B3LYP-D4/C-PCM predicts that the intermediate state in Si-N bond cleavage by HF(aq) in SiCN modeled as the cluster Si(OH)3-NHSi(CH3)3 (3 further explicit waters, etchant at 1 mol/L, associative path; at this point: adduct) has a Si–N distance to the leaving group of 1.943 Å, an internuclear separation R(Si–F) of the new bond of 1.718 Å and an angle between the newly bound group and the leaving group at the reaction center of 179 °.
r2SCAN-D4//ωB97X-D3(BJ) gives the loss of CO from FeBr(CO)4 to give FeBr(CO)3 in the gas phase (remark: not checked against measurements; a ground state's spin is unsure) a BDE(0 K) of 1.34 eV.
HSE06 on r2SCAN geometries gives an O atom (bonded to 4 In at 2.13 to 2.40 Å) in amorphous indium gallium oxide with an atomic In:Ga ratio of 3:1 (defect-free quenched configuration #3) (remark: such values missed their lab check; a learned potential made the glass) a ¹⁷O quadrupolar coupling constant C_Q of -2.05 MHz.
ωB97X-D3(BJ) gives the gas-phase abstraction Hf(N(CH3)2)4 + H → Hf(CH3NCH2)(N(CH3)2)3 + H2 a C–H bond distance (reacting bond, first reactant) of 1.10 Å, a Mayer bond order in reactant 1 of the C–H bond involved in the reaction of 0.95, a Hf partial charge in the first reactant (Hirshfeld scheme) of 0.70 e and a Hirshfeld charge q(C) at the first reactant's reaction site of -0.07 e.
ωB97M-V/C-PCM//B3LYP-D4 gives aqueous-phase silicon–nitrogen bond hydrolysis assisted by H3PO4 in silicon nitride modeled as the Si(NHSiH3)F2-NHSiH3 cluster (explicit solvation by 3 further H2O, 1 mol dm⁻³ etchant, by an associative mechanism) (remark: this method missed its lab check; in ωB97M-V/SMD it lies below a neighboring minimum, so is no barrier from that side) a G_rel (TS5, H transfer, 25 °C, zero at separated reactants) of -22.0 kJ/mol.
HSE gives Ti_Hf in the TiN(001)–m-HfO2(010)–TiN(001) capacitor stack with 7.5 surplus O per nm² (site 2.9 Å from the electrode's outer plane (interface 1), 7 O neighbours, 9.4×10¹³ /cm²) (remark: one site in one model; far spins add noise; a hybrid's energy for a metal is a doubtful reference; not checked against measurements) a formation energy at the electrode's Fermi level (against hcp Ti and hcp Hf) of 1.18 eV.
transition-state theory on HSE06-D3(BJ)//r2SCAN+rVV10 predicts that the reaction N-H* + Ru(dmbd)(CO)3 → N-Ru(CO)3(dmbd·H)* (Ru(dmbd)(CO)3 = tricarbonyl(2,3-dimethylbutadiene)ruthenium) on NH2/NH3-terminated AlN(0001), with NH2 on 3/4 and NH3 on 1/4 of the topmost Al atoms (cell footprint 1.00 nm², gas pressure set to 10 Pa) (remark: r2SCAN+rVV10 missed its lab check on sticking probabilities; the polar slab has an unscreened field; with estimated vibrations) has a log10 k_fwd (k_fwd in s⁻¹, adsorbed reactant) at 250 °C of -11.5.
GGA-PBEsol gives wurtzite ZnO with Ca on 8.33% of the cation sites ((0001) film at -3% biaxial strain, one quasi-random Zn44Ca4O48 cell) (remark: not checked against measurements) a v_L along c at constant D of 6.79 km/s.
r2SCAN with HSE06 band edges gives W on Al's site in alpha-Al2O3 [R-3c] (in the growth that favours it most, with chemical potentials relative to the elements of 0 eV for W and -3.49 eV for Al) (remark: an unsure finite-size correction; not checked against measurements) an energy of formation for net charge -4 with the electron chemical potential at the VBM of 34.03 eV and an energy of formation for net charge -5 with the electron chemical potential at the VBM of 42.86 eV.
HISS + transition-state theory with a kT/h prefactor gives a silicon dangling bond back-bonded to one oxygen and two germanium atoms near the interface of HfO2/SiO2 on Si0.75Ge0.25(001) biaxially strained to match silicon (0.4 Å into the Si0.75Ge0.25 from interface 4, the lower (001) face of Si0.75Ge0.25 against SiO2, total charge 0, reaction: Si-H → bare Si + H in a nearby bond) (remark: one path at one site in one model; the bonds that change differ from those named; the same calculation in HSE06 missed its lab check) a log10 of the ZPE-corrected forward rate constant in s⁻¹ at 125 °C of -26.6, a log10 of the ZPE-corrected forward rate constant in s⁻¹ at 400 °C of -10.2, a log10 k_−1 (k_−1 in s⁻¹, reverse step, ZPE-corrected) at 125 °C of -2.8 and a log10 k_−1 (k_−1 in s⁻¹, reverse step, ZPE-corrected) at 400 °C of 3.8.
r2SCAN+rVV10 gives CH4 on the bare (110) surface of rutile SnO2 (molecular adsorption, coverage 0.78 nm⁻²) a smallest interatomic distance between non-bonded adsorbate C and surface Sn atoms of 2.92 Å and a largest change in C–H bond distance upon adsorption of 0.010 Å.
r2SCAN + dilute-defect thermodynamics gives vanadium trialuminide [I4/mmm] (Al-rich by 0.2 at.%, D0_22 phase) (remark: this method missed its lab check on diffusion in compounds) an effective activation energy for Al-vacancy-mediated diffusion in the basal plane at 300 °C (formation + migration) of 3.21 eV.
a collision-limit estimate on r2SCAN-D4//PBE0-D3(BJ) predicts that the gas-phase reaction Bi(SMe)3 → Bi(SMe)2 + SMe (remark: not checked against measurements) has a log₁₀ of the upper-bound high-pressure-limit rate coefficient in s⁻¹ at 200 °C of -3.8, a log₁₀ of the upper-bound high-pressure-limit rate coefficient in s⁻¹ at 300 °C of 0.2 and a log₁₀ of the upper-bound high-pressure-limit rate coefficient in s⁻¹ at 400 °C of 3.0.
PBE0-D3(BJ)//ωB97X-D3(BJ) gives the gas-phase dissociation CoMe(CO)4 → Co(CO)4 + CH3 (remark: not checked against measurements; the double hybrid and the other functionals disagree) a BDE(0 K) of 1.55 eV.
r2SCAN+rVV10 gives Mo(CO)6 on a-SiO2 with 4.1 F per nm² (molecular adsorption, coverage 0.69 nm⁻²) (remark: one small patch, and a learned potential made the glass; the surface is metastable, as it has a lower form) a deformation energy of the substrate of 0.02 eV, a distortion energy of the adsorbate, E_dist,ads of 0.04 eV, an interaction energy between the deformed adsorbate and the deformed surface of -0.72 eV and a ΔE_c,nl on adsorption (nonlocal dispersion term) of -0.50 eV.
r2SCAN+rVV10 on rescaled r2SCAN geometries predicts that F trapped at a vacancy of N in HfN [Fm-3m] (F next to 6 Hf, including the vacancy's formation, F taken from HF with release of H2, removed N referred to the pure element) (remark: not checked against measurements) has an E_sol (no ZPE) of 4.17 eV and a heat of solution with the ZPE correction calculated in r2SCAN of 4.09 eV.
GGA-PBEsol predicts that wurtzite Al0.67Sc0.33N co-doped with Ti on 2.08% of cation sites and C on 2.08% of anion sites (stress-free, Al31Sc16TiCN47 SQS supercell, one configuration) (remark: the same calculation in r2SCAN+rVV10 missed its lab check) has a basal-plane high-frequency permittivity ε_∞,11, 3 ∥ c of 5.57 and an electronic dielectric constant along [0001] of 5.89.
HSE06 + Boltzmann transport with a constant mean free path gives α-pentatantalum trisilicide (r2SCAN-relaxed structure) (remark: the same calculation in r2SCAN missed its lab check) a low-field Hall coefficient R_0 for H ∥ a at T = 295 K of -4.09 ×10⁻¹⁰ m³/C, a normal Hall coefficient at 295 K in a weak magnetic field parallel to c (negative for n-type conduction) of -5.53 ×10⁻¹⁰ m³/C and a directionally averaged low-field Hall coefficient R_0 at T = 295 K of -4.57 ×10⁻¹⁰ m³/C.
PBE0-D3(BJ) on r2SCAN+rVV10 geometries predicts that the reaction Si-CH3 + H2O → Si-OH + CH4 of one molecule with one Si-CH3 bond in a-SiCN:H (39 at.% H, Si36N22C28H54) (at one 1.87 Å Si–C linkage selected for a low-energy saddle point, target Si bonded to 2 N and 2 C, leaving C to 3 H and 1 Si, with Si–C–X angles of 109°, 110° and 114°) (remark: not checked against measurements; the glass is a bond-switching model) has a pre-reaction complex (PRC) formation energy from the free gas molecule and the empty glass host of -0.53 eV.
rev-vdW-DF2 predicts that the reaction SiH2* → SiH* + H* on Si-terminated NiSi2(111) has a TS Si···H distance (bond cleavage) of 1.98 Å, a magnitude of the TS imaginary frequency with the slab atoms held fixed of 767 cm-1, a total net Bader charge of the adsorbed species in the TS geometry of -0.15 e and a ZPVE correction to the forward barrier height of -0.09 eV.
PBEsol + SOC + Landauer transport predicts that Mg at the [1-10]-tilt Σ11 (113) symmetric grain boundary in fcc Ir (substituted for Ir, areal solute concentration 8.16 atoms/nm²) (remark: the same calculation in r2SCAN missed its lab check on pure metals' clean boundaries; may not be converged) has an increase in resistance-area product over the clean boundary of 0.614 fΩ m², a RA of 0.942 fΩ m², an electron reflection coefficient R (mean) of 64.6 % and a Landauer conductance per unit cross-sectional area of 0.6860 ×10¹⁵ S/m².
r²SCAN predicts that an O atom (bonded to 2 In and 2 Ga; 3.15 Å from the defect) at interstitial H (charge -1; as H on metal; nearest metals Zn at 1.6 Å, In at 1.9 Å, In at 3.0 Å, Zn at 3.3 Å and Zn at 3.3 Å) in amorphous In-Ga-Zn-O (In:Ga:Zn = 2:2:1) (remark: not checked against measurements; a learned potential made the glass; usually not the lowest form at this charge; includes a lasting rearrangement of the glass; without the cell's charged background, about 0.2 eV higher per unit of positive charge; with the core hole its sign may differ) has an initial-state oxygen 1s core-electron binding energy minus its mean value in the film without defects of -0.08 eV and a ΔE_B(O 1s, initial state) with respect to the same site in the defect-free cell of 0.12 eV.
LAK on r2SCAN geometries predicts that a Ga atom (neighbours O at 1.84, 1.87 and 1.94 Å; H at 1.61 Å; nearest metal Ga at 2.96 Å; 1.61 Å from the defect) at an O vacancy holding one H (charge +1; as H on metal; the missing O was bonded to 1 In and 2 Ga; nearest metals Ga at 1.7 Å, In at 2.0 Å, Ga at 2.8 Å, Ga at 2.9 Å and Ga at 3.3 Å) in amorphous In-Ga-Zn-O (In:Ga:Zn = 2:3:1) (remark: such values missed their lab check; a learned potential made the glass; the sign means little, as η is near 1) has a C_Q (e²qQ/h) of ⁷¹Ga of -14.5 MHz and an asymmetry parameter of the nuclear quadrupole interaction of 0.99.
ωB97M-V//ωB97X-D3(BJ) predicts that gaseous P(OEt)2 (name: diethoxophosphorus) (remark: not checked against measurements) has a vertical ionization energy of 7.24 eV, an IE_ad of 6.13 eV, a vertical EA of 0.24 eV, an EA (adiabatic) of 0.60 eV and a vertical detachment energy of the anion of 0.88 eV.